First-principles data

- B₉N₉Sb₆Si₂Te₆Y₂ in P3: r²SCAN+D4 computed band-gap energy 0.07 eV